OH-terminated amorphous Al2O3 (7.2 OH nm⁻²), reaction [C5H9O2]* + MoO2Cl2 → Cl* + [C5H9O2]MoO2Cl at a full inhibitor layer of pivalic acid (bound by tBuCOOH + OH* → C5H9O2* + H2O; 3.6 per nm²), less one molecule per cell,, 1.11 nm² surface unit cell, gas-phase pressure of 10 Pa by transition-state theory on r²SCAN+rVV10 (remark: not checked against measurements; from a constrained structure, not a true saddle; one patch of a glass that a learned potential made; the products lie above the transition state; the slab has a lower form; with estimated vibrations) → log10(r_net / s⁻¹) per site at 250 °C, competing reactions neglected -9.7, log10(r_net / s⁻¹) per site at 400 °C, competing reactions neglected -7.6, log10(r_net / s⁻¹) per site at 550 °C, competing reactions neglected -6.2
bare tungsten(110), reaction Hf(OtBu)4 → Hf(OtBu)3* + OtBu* (Hf(OtBu)4 = tetrakis(tert-butoxo)hafnium) at a full inhibitor layer of acetic acid (bound by AcOH → C2H3O2* + ½ H2; 7.4 per nm²), less one molecule per cell,, 1.48 nm² surface unit cell, gas-phase pressure of 10 Pa by transition-state theory on rev-vdW-DF2//r²SCAN+rVV10 (remark: not checked against measurements; from a constrained structure, not a true saddle; the final products' energy is unknown; the inhibitors move aside, over an unknown barrier; with estimated vibrations) → log10(r_net / s⁻¹) per site at 150 °C, competing reactions neglected -71.0, log10(r_net / s⁻¹) per site at 250 °C, competing reactions neglected -58.8, log10(r_net / s⁻¹) per site at 350 °C, competing reactions neglected -50.5
a-Si3N4 with 4.3 NH2/nm² and 4.3 NH/nm², reaction Mo(PhEt)2 → Mo(PhEt)* + PhEt (Mo(PhEt)2 = bis(ethylbenzene)molybdenum) at a full inhibitor layer of acetylacetone (enol) (bound by Hacac + NH2* → C5H7O2* + NH3; 3.4 per nm²), 1.16 nm² surface unit cell, gas-phase pressure of 10 Pa by transition-state theory on HSE06-D3(BJ)//r²SCAN+rVV10 (remark: not checked against measurements; from a constrained structure, not a true saddle; its edge-sharing tetrahedra may be unusually reactive; its electronic state is in doubt; one patch of a glass that a learned potential made; the final products' energy is unknown; the slab has a lower form; with estimated vibrations) → log10(r_net / s⁻¹) per site at 150 °C, competing reactions neglected -96.1, log10(r_net / s⁻¹) per site at 250 °C, competing reactions neglected -78.4, log10(r_net / s⁻¹) per site at 350 °C, competing reactions neglected -66.4
clean TiN(100), reaction BuNH2 → C4H10N* + H* (by C-H scission, on the surface's metal atoms; BuNH2 = butylamine), 1.16 nm² surface unit cell, gas-phase pressure of 10 Pa by transition-state theory on rev-vdW-DF2//r²SCAN+rVV10 (remark: this method missed its lab check on sticking probabilities; assumes that the H is carried off) → log10(r_net / s⁻¹) per site at 150 °C, competing reactions neglected -7.5, log10(r_net / s⁻¹) per site at 250 °C, competing reactions neglected -6.2, log10(r_net / s⁻¹) per site at 350 °C, competing reactions neglected -5.4, log10(r_net / s⁻¹) per site at 450 °C, competing reactions neglected -4.8
OH-terminated amorphous SiO2 (4.1 OH nm⁻²), reaction C6H15OSi* + H* → C6H16OSi at a full inhibitor layer of (tert-butyl)(dimethylamino)dimethylsilane (bound by SiMe2(tBu)(NMe2) + H* → SiC6H15* + C2H7N; 2.1 per nm²), 1.45 nm² periodic slab model by transition-state theory on r²SCAN+rVV10 (remark: this method missed its lab check on layers' densities and losses; one patch of a glass that a learned potential made; the adsorbed product is no minimum; the loss may only thin the layer; the products lie above the transition state; the slab has a lower form) → log10(r_net / s⁻¹) per site at 150 °C, competing reactions neglected -8.5, log10(r_net / s⁻¹) per site at 250 °C, competing reactions neglected -3.1, log10(r_net / s⁻¹) per site at 350 °C, competing reactions neglected 0.6, log10(r_net / s⁻¹) per site at 450 °C, competing reactions neglected 3.1
bare ruthenium(0001), reaction HfCl4 → HfCl3* + Cl* at a full inhibitor layer of 1,2,4-triazole (bound by triazole → C2H3N3*; 3.8 per nm²), 1.57 nm² surface unit cell, gas-phase pressure of 10 Pa by transition-state theory on rev-vdW-DF2//r²SCAN+rVV10 (remark: not checked against measurements; an unconfirmed saddle; the inhibitors move aside, over an unknown barrier; the product can fall back, so it assumes a further step that takes 1 s; with estimated vibrations) → log10(r_net / s⁻¹) per site at 150 °C, competing reactions neglected -3.6, log10(r_net / s⁻¹) per site at 250 °C, competing reactions neglected -2.8, log10(r_net / s⁻¹) per site at 350 °C, competing reactions neglected -2.3
bare molybdenum(110), reaction MoO2Cl2 → MoOCl* + O* + Cl* (in which further bonds part too), 1.12 nm² surface unit cell, gas-phase pressure of 10 Pa by transition-state theory on optB88-vdW//r²SCAN+rVV10 (remark: r2SCAN+rVV10 missed its lab check on sticking probabilities; a higher saddle may lie on the way; a lower path may exist; a structure isn't fully relaxed; other bonds change too; the adsorbed molecule has a nearly broken bond; with estimated vibrations) → log10(r_net / s⁻¹) per site at 150 °C, competing reactions neglected 4.3, log10(r_net / s⁻¹) per site at 250 °C, competing reactions neglected 4.2, log10(r_net / s⁻¹) per site at 350 °C, competing reactions neglected 4.2, log10(r_net / s⁻¹) per site at 450 °C, competing reactions neglected 4.1
OH-terminated amorphous Ta2O5 (4.7 OH nm⁻²), reaction O-H* + HfCl4 → O-HfCl3* + HCl at a full inhibitor layer of trimethoxy(propyl)silane (bound by Si(nPr)(OMe)3 + H* → SiC5H13O2* + CH4O; 1.6 per nm²), 1.27 nm² surface unit cell, gas-phase pressure of 10 Pa by transition-state theory on r²SCAN+rVV10 (remark: not checked against measurements; one patch of a glass that a learned potential made; the slab has a lower form; with estimated vibrations) → log10(r_net / s⁻¹) per site at 150 °C, competing reactions neglected 4.1, log10(r_net / s⁻¹) per site at 250 °C, competing reactions neglected 4.1, log10(r_net / s⁻¹) per site at 350 °C, competing reactions neglected 4.1
bare copper(111), reaction HfCl4 → HfCl3* + Cl* at a full inhibitor layer of 1,2,4-triazole (bound by triazole → C2H2N3* + ½ H2; 5.4 per nm²), less one molecule per cell,, 1.48 nm² surface unit cell, gas-phase pressure of 10 Pa by transition-state theory on optB88-vdW//r²SCAN+rVV10 (remark: not checked against measurements; the inhibitors move aside, over an unknown barrier; the product can fall back, so it assumes a further step that takes 1 s; with estimated vibrations) → log10(r_net / s⁻¹) per site at 150 °C, competing reactions neglected -0.8, log10(r_net / s⁻¹) per site at 250 °C, competing reactions neglected -0.5, log10(r_net / s⁻¹) per site at 350 °C, competing reactions neglected -0.4
OH-terminated amorphous HfO2 (6.7 OH nm⁻²), reaction O-H* + Hf(NMe2)4 → O-Hf(NMe2)3* + HNMe2 (Hf(NMe2)4 = tetrakis(dimethylamido)hafnium) at a full inhibitor layer of pyrrole (bound by pyrrole + OH* → C4H4N* + H2O; 3.3 per nm²), less one molecule per cell,, 1.19 nm² surface unit cell, gas-phase pressure of 10 Pa by transition-state theory on r²SCAN+rVV10 (remark: not checked against measurements; from a constrained structure, not a true saddle; one patch of a glass that a learned potential made; the top may be a constrained point on the way into the layer; with estimated vibrations) → log10(r_net / s⁻¹) per site at 150 °C, competing reactions neglected 2.7, log10(r_net / s⁻¹) per site at 250 °C, competing reactions neglected 0.7, log10(r_net / s⁻¹) per site at 350 °C, competing reactions neglected -0.6